First-principles data

Task: estimate the evGW0 from r2SCAN result for Sr3As4 (Fdd2).
Answer: least direct gap by evGW0 1.69 eV

Task: estimate the r2SCAN+D4 result for monoclinic MoBr₂Cl₂ (P2/c) (remark: the magnetic order is undecided).
Answer: net magnetic moment 0.4 μB/atom

Task: estimate the r2SCAN result for C11b molybdenum disilicide (temperature: 300) (remark: without scattering by electrons; metallic, and in good metals electrons carry most of the heat; the lattice part leaves out scattering by electrons, so may be too high).
Answer: lattice thermal conductivity in its best direction at 300 K by the Boltzmann equation in r2SCAN 46.40 W/(m K), mean lattice thermal conductivity with one isotope of each element at 300 K by the Boltzmann equation in r2SCAN 53.88 W/(m K), lattice thermal conductivity along a at 300 K by the Boltzmann equation in r2SCAN 36.26 W/(m K), lattice thermal conductivity along b at 300 K by the Boltzmann equation in r2SCAN 36.26 W/(m K) and lattice thermal conductivity along c at 300 K by the Boltzmann equation in r2SCAN 46.40 W/(m K)
In experiments on it, the thermal conductivity is 58.9 W/(m K) (C11b) and the thermal conductivity is 49 W/(m K) (ceramic, 293 K).

Q: What does r2SCAN+rVV10 give for cubic calcium indate (CaIn₂O₄) (Fd3̄m)?
A: The density is 5.59 g/cm³, the energy above competing phases is 34 meV/atom and the cohesive energy is 5.00 eV/atom.

Q: What does r2SCAN give for a (321) slab of tetragonal Ta₂Be (I4/mcm)?
A: The surface energy is 3.1 J/m2.

Q: What does r2SCAN give for orthorhombic Ni₂RhP (Cmcm)?
A: The calculated band gap is 0.0 eV.

Q: What does r2SCAN give for tetragonal MgIn₂SnN₄ (I4̄2m)?
A: The density is 6.02 g/cm³, the energy above competing phases is 19 meV/atom and the cohesive energy is 3.90 eV/atom.

Q: What does r2SCAN give for L21 Cu₂MnSn?
A: The largest atomic moment is 3.98 μB, the magnetisation is 0.81 T, the size of the spin polarisation at Fermi level is 21 % and the lead of parallel spins over the best other order is 102 meV per magnetic atom.
Experiment gives it an ordered moment of 4.1 μB (Heusler, for Mn) and a saturation moment per atom of 1.02 μB (printed as average moment per Mn atom).

Q: What does r2SCAN give for hexagonal Zr₅AgSn₃ (P6₃/mcm)?
A: The formation energy is -0.5 eV/atom.

Task: estimate the r2SCAN result for a (010) slab of wolframite-type zinc tungstate.
Answer: surface energy 0.5 J/m2

Task: estimate the r2SCAN result for AgCu2SbS4 (I-42m).
Answer: formation energy -0.3 eV/atom

Q: What does r2SCAN give for rhombohedral PaUC₂ (R3̄m)?
A: The largest atomic moment is 0.82 μB, the magnetisation is 0.00 T, the size of the spin polarisation at Fermi level is 0.00 % and the lead of parallel spins over the best other order is -18 meV per magnetic atom.

Task: estimate the r2SCAN result for rhombohedral K₂Zr(BO₃)₂ (R3̄m).
Answer: bulk modulus 78 GPa

Q: What does r2SCAN+rVV10 give for tetragonal In₂GeS (I4̄2d)?
A: The calculated band gap is 0.4 eV.

Q: What does G₀W₀@r2SCAN (with r2SCAN's spin-orbit coupling added) give for monoclinic palladium sulfite (PdSO₃) (P2₁/m)?
A: The calculated least direct gap by G0W0 with spin-orbit coupling is 3.36 eV and the calculated excess of the least direct gap over the band gap by G0W0 with spin-orbit coupling is 0.17 eV.

Task: estimate the r2SCAN result for a (110) slab of tetragonal Mg₃MnTe₄ (I4̄2m).
Answer: surface energy 0.4 J/m2

Q: What does HSE06 give for monoclinic Mg₄ZnO₅ (C2/m)?
A: The net magnetic moment is 0.0 μB/atom.

Q: What does r2SCAN give for orthorhombic lanthanum monogermanide (LaGe) (Pnma)?
A: The formation energy is -0.9 eV/atom.

Task: estimate the HSE06, without spin-orbit coupling result for orthorhombic LiSi₃P₃ (Pbam) (light: 520, lifetime: 1, gap: HSE06, bands: semilocal).
Answer: calculated band gap in the cell 1.89 eV

Task: estimate the r2SCAN result for the (100) surface of half-Heusler ZrCoSb (F-43m) (no spin).
Answer: surface energy 2.0 J/m2

Task: estimate the HSE06 result for monoclinic Cu₂B₂Te₃S (C2).
Answer: net magnetic moment 0.0 μB/atom

Task: estimate the G₀W₀@HSE06 result for monoclinic Mg₄VO₅ (C2/m) (start: HSE06).
Answer: band gap by G0W0 from HSE06 4.30 eV, least direct gap within one spin by G0W0 from HSE06 4.41 eV, splitting of the conduction edge between the spins by G0W0 from HSE06 0.00 eV and splitting of the valence edge between the spins by G0W0 from HSE06 0.00 eV

Q: What does AMSET (on r2SCAN's bands) give for ScGaTe3 (Cmc21)?
A: The mobility of electrons in the cell is 108.7 cm²/(V s) and the mobility of holes in the cell is 141.3 cm²/(V s).

Q: What does r2SCAN give for Zr3Fe4Sn4 (Pnma)?
A: The volume is 18 Å³/atom.